First-principles data

## wurtzite GaN (P63mc), Tc on Ga's site, in its lowest form at each charge
DD-r²SCAN results
remark: not checked against measurements
charge-state transition level (0/+1) referenced to the VBM: 2.63 eV
pressure coefficient of ε(+1/0) − EV: 2 meV/GPa
pressure coefficient of EC − ε(+1/0): 35 meV/GPa

## 2H-molybdenum disulfide (P6_3/mmc), Ge_{Mo}
DD-RSH-CAM results
charge-state transition level (-1/0) referenced to the VBM: 0.27 eV
charge-state transition level (-1/0) under the CBM: 1.20 eV
charge-state transition level (-2/-1) referenced to the VBM: 0.83 eV
charge-state transition level (-2/-1) under the CBM: 0.63 eV

## monoclinic hafnium oxide (P2_1/c), V_{Hf}, net spin 0 μB at charge -2 and 1 μB at charge -3, in a metastable form at charge -2
HISS results
remark: one charge is never the lowest (negative U); this method missed its lab check
charge-state transition level (-3/-2) referenced to the VBM: 2.23 eV
charge-state transition level (-3/-2) under the CBM: 4.34 eV

## Si2N2O (Cmc21), vacancy of O, net spin 1 μB at charge +1 and 0 μB at charge 0
HSE06 results
remark: one charge is never the lowest (negative U)
charge-state transition level (0/+1) referenced to the VBM: 0.98 eV
charge-state transition level (0/+1) under the CBM: 5.62 eV

## HfSiO4 (I41/amd), vacancy of Hf, net spin 0 μB at charge -2 and 1 μB at charge -3
DD-r²SCAN results
remark: one charge is never the lowest (negative U)
charge-state transition level (-3/-2) referenced to the VBM: 2.73 eV
charge-state transition level (-3/-2) under the CBM: 5.85 eV

## divacancy formed by removing two adjacent O atoms from the same plane of a free-standing SnO monolayer
r²SCAN+rVV10 results
remark: such values missed their lab check
charge-state transition level (-2/-1) referenced to the VBM: 3.03 eV
charge-state transition level (-2/-1) under the CBM: 0.39 eV
(-1/-2) transition level referenced to vacuum: -2.83 eV

## beta-gallium oxide (C2/m), Pt_{i}
r²SCAN with HSE06 band edges results
remark: a lower state may be missing; spin-orbit coupling matters here, and is left out; less sure for a partly filled d or f shell; the host's gap may be too narrow
charge-state transition level (0/+2) referenced to the VBM: 2.42 eV
charge-state transition level (0/+2) under the CBM: 1.78 eV

## isolated tungsten adatom on an unsupported 2H-MoTe2 monolayer
HSE06 results
remark: the same atoms are lower as another defect; such values missed their lab check
charge-state transition level (0/+1) referenced to the VBM: 0.54 eV
charge-state transition level (0/+1) under the CBM: 1.03 eV
(+1/0) transition level referenced to vacuum: -4.67 eV

## diamond (carbon), W_{C}
r²SCAN with HSE06 band edges results
remark: spin-orbit coupling matters here, and is left out; less sure for a partly filled d or f shell; an unsure finite-size correction; the host's gap may be too narrow
charge-state transition level (+1/+2) referenced to the VBM: 0.52 eV
charge-state transition level (+1/+2) under the CBM: 4.78 eV

## hexagonal La2O3 (P-3m1), C on O's site, in its lowest form at each charge
DD-r²SCAN results
remark: not checked against measurements
charge-state transition level (-1/0) referenced to the VBM: 3.56 eV
pressure coefficient of ε(0/-1) − EV: 7 meV/GPa
pressure coefficient of EC − ε(0/-1): -4 meV/GPa

## Al adsorbed on free-standing monolayer 1T-SnSe2
dielectric-dependent range-separated hybrid r²SCAN results
remark: the defect holds the carrier little better than the perfect sheet does; the same atoms are lower as another defect; such values missed their lab check
charge-state transition level (+1/+2) referenced to the VBM: 0.08 eV
charge-state transition level (+1/+2) under the CBM: 2.28 eV
(+2/+1) transition level referenced to vacuum: -6.97 eV

## quartz (silica) (P3_221), V_{O}–B_{Si} center, net spin 0 μB at charge +1 and 1 μB at charge 0, in a metastable form at charge +1
DD-r²SCAN results
charge-state transition level (0/+1) referenced to the VBM: 5.28 eV
charge-state transition level (0/+1) under the CBM: 5.30 eV

## added Ag atom in a-SiO2, mean over cells' lowest sites
r2SCAN results
remark: not checked against measurements; a learned potential made the glass; an electronic state is unsure; inside a band
charge-state transition level (+1/+2) referenced to the VBM: -0.88 eV

## amorphous indium gallium zinc oxide (In:Ga:Zn = 10:1:1 in atomic ratio) with interstitial oxygen, at a site where it rests at charge 0 as a peroxide ion, with O bonded to Zn at 2.10 Å, In at 2.28 Å, and O bonded to In at 2.18 Å, In at 2.19 Å, In at 2.37 Å
r2SCAN results
remark: a learned potential made the glass; not checked against measurements, and a related check on crystals missed; one site in one model; includes a lasting rearrangement of the glass
charge-state transition level (-2/0) referenced to the VBM: 0.80 eV

## CdI2-type hafnium disulfide, Nb_{Hf}
HSE06 results
remark: less sure for a partly filled d or f shell; this method missed its lab check
charge-state transition level (0/+1) referenced to the VBM: 0.99 eV
charge-state transition level (0/+1) under the CBM: 0.84 eV
charge-state transition level (-1/0) referenced to the VBM: 1.43 eV
charge-state transition level (-1/0) under the CBM: 0.40 eV

## aluminum antimonide, Na_{Al}
DD-RSH-CAM results
remark: spin-orbit coupling matters here, and is left out; may be too deep
charge-state transition level (-1/0) referenced to the VBM: 0.44 eV
charge-state transition level (-1/0) under the CBM: 1.36 eV
charge-state transition level (-2/-1) referenced to the VBM: 0.81 eV
charge-state transition level (-2/-1) under the CBM: 0.98 eV

## HZO (Pc), V_{Zr}, net spin 0 μB at charge -2 and 1 μB at charge -3, in a metastable form at charge -2
HISS results
remark: one charge is never the lowest (negative U); this method missed its lab check
charge-state transition level (-3/-2) referenced to the VBM: 2.25 eV
charge-state transition level (-3/-2) under the CBM: 4.25 eV

## silver atom replacing selenium in a free-standing 2H-MoSe2 monolayer
r²SCAN+rVV10 + SOC results
remark: such values missed their lab check
charge-state transition level (0/+1) referenced to the VBM: 0.38 eV
charge-state transition level (0/+1) under the CBM: 1.08 eV
(+1/0) transition level referenced to vacuum: -5.10 eV
charge-state transition level (-1/0) referenced to the VBM: 1.22 eV
charge-state transition level (-1/0) under the CBM: 0.24 eV
(0/-1) transition level referenced to vacuum: -4.26 eV

## B-tantalum pentoxide (C2/c), Al_{Ta}
DD-RSH-CAM results
charge-state transition level (-1/0) referenced to the VBM: 1.68 eV
charge-state transition level (-1/0) under the CBM: 3.98 eV
charge-state transition level (-2/-1) referenced to the VBM: 2.21 eV
charge-state transition level (-2/-1) under the CBM: 3.44 eV

## interstitial S inside the layer in free-standing monolayer GaS
r²SCAN+rVV10 results
remark: such values missed their lab check
charge-state transition level (-1/0) referenced to the VBM: 3.06 eV
charge-state transition level (-1/0) under the CBM: -0.25 eV
(0/-1) transition level referenced to vacuum: -3.44 eV
charge-state transition level (0/+2) referenced to the VBM: -0.41 eV
charge-state transition level (0/+2) under the CBM: 3.21 eV
(+2/0) transition level referenced to vacuum: -6.90 eV

## C on B's site beside an adatom of H in free-standing monolayer h-BN
r²SCAN+rVV10 + SOC results
remark: the same atoms are lower as another defect; such values missed their lab check
charge-state transition level (0/+2) referenced to the VBM: -0.99 eV
(+2/0) transition level referenced to vacuum: -7.03 eV

## K adsorbed on free-standing monolayer 1T-PtSe2
rev-vdW-DF2 results
remark: depends on the cell's size; a carrier spreads over the cell; such values missed their lab check
charge-state transition level (0/+1) referenced to the VBM: 0.95 eV
charge-state transition level (0/+1) under the CBM: 0.36 eV
(+1/0) transition level referenced to vacuum: -4.91 eV
charge-state transition level (-1/0) referenced to the VBM: 1.66 eV
charge-state transition level (-1/0) under the CBM: -0.36 eV
(0/-1) transition level referenced to vacuum: -4.20 eV

## zinc-blende GeSi (F-43m), Cu_{Ge}
r²SCAN with HSE06 band edges + a hydrogenic model with r²SCAN's band mass results
remark: less sure for a partly filled d or f shell; may be too deep; this method missed its lab check
charge-state transition level (-1/0) referenced to the VBM: 0.03 eV
charge-state transition level (-1/0) under the CBM: 1.06 eV

## a-In2O3:O_i, at a site where it rests at charge 0 as a peroxide ion, with O bonded to In at 2.23 Å, In at 2.31 Å, In at 2.49 Å, and O bonded to In at 2.16 Å, In at 2.43 Å
r2SCAN results
remark: a learned potential made the glass; not checked against measurements, and a related check on crystals missed; one site in one model
charge-state transition level (-2/0) referenced to the VBM: 0.74 eV